DFT results

r2SCAN run on TiLu2MgO6 (P4/mmm, tetragonal) finished: formation energy from the elements = -3.20 eV per atom